First-principles data

Task: estimate the r2SCAN molecular dynamics result for the recoil ejection of TiO from the surface of initially bare TiN(100), then modified (N replaced by O: 2.8 per nm²) (kick along the outward normal to the group TiO as a whole with ligands that it shared with its neighbours, which has 3 Ti-N, 1 Ti-O and 4 O-Ti bonds to the surface and whose Ti lies 0.22 Å below the highest atom, 0.71 nm² cell at 0 K, one trajectory after a recoil of 11.07 eV).
Answer: greatest force pulling the TiO back 4.59 eV/Å, rise of the TiO at the greatest force 1.39 Å, angle of its flight from the normal (as the TiO comes clear) 14 degrees, kinetic energy of its lateral motion (as the TiO comes clear) 0.06 eV, kinetic energy of its rotation and vibration (as the TiO comes clear) 0.36 eV and kinetic energy of the slab (as the TiO comes clear) 0.68 eV